Computed values

1. rutile (TiO2), Ru(Ti) center: G0W0@r2SCAN + r2SCAN relaxation energies (remark: less sure for a partly filled d or f shell; the host's gap is unsure; a doubtful quasiparticle; not converged with the cell's size; not checked against measurements) (4+/3+) charge transition level above the VBM 0.15 eV